Q: What does r2SCAN give for F on the P site (F<sub>P</sub>) in ordered Ga<sub>0.75</sub>Al<sub>0.25</sub>P in P-43m (atomically ordered alloy)?
A: The shortest F–Al separation, defect charge +2 is 1.76 Å, the displacement of F from the lattice site in charge state +2 is 0.53 Å, the shortest F–Al separation, defect charge 0 is 1.80 Å, the displacement of F from the lattice site in charge state 0 is 1.14 Å, the shortest F–Al separation, defect charge -2 is 1.71 Å and the displacement of F from the lattice site in charge state -2 is 1.22 Å.

Task: estimate the r2SCAN result for the C-N pair (C<sub>Si</sub>–N<sub>C</sub>) in 3C-carborundum in F-43m (3C polytype, charge 0, C3v symmetry, atom: the defect's N, with 3 Si as neighbours).
Answer: largest principal self-force constant with all other atoms frozen 28.3 eV/Å², on-site force constant along the intermediate principal axis (all other atoms fixed) 28.3 eV/Å² and lowest eigenvalue of the single-atom Hessian (all other atoms frozen) 11.9 eV/Å²

Q: What does r2SCAN+rVV10 on r2SCAN geometries give for cleavage along the (10-10) plane of IrAl<sub>3</sub> in P6<sub>3</sub>/mmc (Na<sub>3</sub>As-type, cleavage plane passing through an atomic layer (the layer's atoms shared by both halves), Al outermost on each face) (remark: not checked against measurements; this cut was chosen for its relaxed work, and a flat one may break fewer bonds)?
A: The sum of the unrelaxed surface energies of the two cleavage faces (γ<sub>1</sub> + γ<sub>2</sub>) is 3.04 J/m2 and the peak cohesive stress in unrelaxed cleavage, approximated by the stress at r2SCAN's peak-stress opening is 21.4 GPa.

Task: estimate the PBEsol ΔSCF on r2SCAN+rVV10 geometries result for a C atom (in a molecule with no bond to the surface; bonded to H and 2 C) of intact adsorbed 2,2,6,6-tetramethyl-3,5-heptanedione (enol) on trimethylsilylated α-cristobalite SiO<sub>2</sub>(101) (2.4 OSiMe3/nm², 2.4 OH/nm²) (adsorbed at an areal density of 0.61/nm²) (remark: its lab check passed, but had no case like this; one of several forms of this termination).
Answer: E<sub>B</sub>(C 1s) (adsorbate-free surface E<sub>vac</sub> = 0, calibrated to one experimental line) 289.73 eV

Task: estimate the optB88-vdW//rev-vdW-DF2 result for the elementary step WO(C<sub>2</sub>H<sub>5</sub>)F<sub>3</sub>* + H* → WOF<sub>3</sub>* + C<sub>2</sub>H<sub>6</sub>* on W(110) (remark: this method puts whole depositions too far uphill).
Answer: ΔE<sub>r</sub> (each adsorbed species calculated separately) -0.31 eV

Q: What does r2SCAN+rVV10 on rescaled r2SCAN geometries give for Cl trapped at a vacancy of Mo in MoP in P-6m2 (Cl next to 2 Mo and 6 P) (remark: not checked against measurements)?
A: The vacancy trapping energy of interstitial chlorine neglecting zero-point energy (positive when trapping is favorable) is 3.69 eV and the Cl–vacancy binding energy (relative to interstitial Cl, positive for attraction, with r2SCAN ZPE correction) is 3.71 eV.

Task: estimate the RPBE on rescaled r2SCAN geometries result for a freestanding 3.03-nm-thick (10-10)-oriented thin film of tungsten monocarbide (WC) in P-6m2 (C-terminated upper face, dissimilar lower face, 24 atomic layers) (remark: not checked against measurements).
Answer: formation energy per atom relative to the parent bulk crystal at 0 K 0.149 eV per atom and effective surface energy γ<sub>eff</sub> at 0 K (excess energy per nominal area) 3.42 J/m2

Q: What does ωB97X-D3(BJ) give for gaseous SbCl3(NHMe2)⁺ (doublet, in loosely held pieces, cation of: trichloro(dimethylamine)antimony)?
A: The zero-point vibrational energy is 2.599 eV.

Task: estimate the HSE06 (relaxed in HSE06) result for interstitial H in amorphous In-Hf-Zn-O with an In:Hf:Zn atomic ratio of 3:1:2 (remark: a learned potential made the glass; not checked against measurements).
Answer: standard deviation over sites of the lowest single-hop barrier for proton transfer to another O, charge +1 0.24 eV

Q: What does transition-state theory with Eckart tunneling on ωB97M-V//ωB97X-D3(BJ) give for the gas-phase oxidative addition NbCp(CO)3 + CH3CH2I → Nb(C2H5)CpI(CO)3 (remark: this method missed its lab check on rates; may be far slower at low pressure; backside and radical paths weren't searched)?
A: The log₁₀[k<sub>∞</sub>(100 °C)/(cm³ molec⁻¹ s⁻¹)] is -20.2, the log₁₀[k<sub>∞</sub>(200 °C)/(cm³ molec⁻¹ s⁻¹)] is -19.2, the log₁₀[k<sub>∞</sub>(300 °C)/(cm³ molec⁻¹ s⁻¹)] is -18.6 and the log₁₀[k<sub>∞</sub>(400 °C)/(cm³ molec⁻¹ s⁻¹)] is -18.1.

Q: What does RPBE on r2SCAN geometries give for Co diffusion via vacancies in iridium(IV) oxide (IrO<sub>2</sub>) in P4<sub>2</sub>/mnm (Ir-site substitutional–vacancy pair, vacancy also on the Ir site) (remark: not checked against measurements)?
A: The solute–vacancy binding enthalpy at 0 K (positive when the pair is bound) is 0.01 eV.

Task: estimate the rev-vdW-DF2 result for an ordered monolayer of the alcohol C4H10O (R-OH → RO* + H*, R = butyl, H* on a surface anion) on bare tetragonal SrTiO3(001), TiO2-ended (coverage 4.95 molecules nm⁻², 3 per surface cell) (remark: this kind of calculation missed its lab check; protons moved, so the layer isn't quite the equation's product).
Answer: ML thickness (top atom of uncoated substrate to top atom of film, leaving out H) 6.0 Å

Q: What does HSE06 on r2SCAN geometries give for a Zn atom (bonded to 5 O; to 4 O without the defect; 3.57 Å from the defect) at an O vacancy (charge 0; the missing O was bonded to 1 Ga and 2 Zn; nearest metals Zn at 1.6 Å, Zn at 1.6 Å, Ga at 1.6 Å, Zn at 3.2 Å and Zn at 3.4 Å) in amorphous gallium-zinc oxide (1:5 Ga:Zn) (remark: such values missed their lab check; a learned potential made the glass)?
A: The ⁶⁷Zn quadrupole coupling constant (C_Q) is -22.6 MHz.

Task: estimate the ωB97M-V//ωB97X-D3(BJ) result for gaseous Cu(CH3N(CH3)CH2CH(CH2)O)(dmap) (dmap: 1-dimethylamino-2-propoxide) (remark: a species has a lower, rearranged form).
Answer: ground-state spin multiplicity (2S+1) 1

Q: What does HSE06 on r2SCAN geometries give for an O atom (bonded to 1 In and 3 Zn; 2.90 Å from the defect) at an O vacancy (charge +2; the missing O was bonded to 1 In and 3 Zn; nearest metals Zn at 2.4 Å, In at 2.4 Å, Zn at 2.5 Å, Zn at 2.7 Å and Zn at 2.9 Å) in amorphous indium-zinc oxide (1:3 In:Zn) (remark: such values missed their lab check; a learned potential made the glass)?
A: The oxygen-17 quadrupolar coupling C_Q is 3.42 MHz.

Task: estimate the r2SCAN-D4/SMD//B3LYP-D4 result for the aqueous-phase hydrolysis of the Si-O linkage by water in the SiF<sub>3</sub>-OSi(OH)<sub>3</sub> cluster representing SiO<sub>2</sub> (in neat water with 4 additional explicit waters, associative route) (remark: this method missed its lab check; the vibrations don't confirm a saddle).
Answer: Gibbs free energy of the first transition state (Si-O bond formation) relative to the separated reactants at 25 °C 16.9 kJ mol⁻¹